DFT results

Within HSE06 hybrid DFT, B2NP [P-4m2] is found to have a theoretical band gap of 2.15 eV.
Sc3AlC [Cmmm] was studied in DFT (PBEsol), where its formation energy equals -0.55 eV/atom.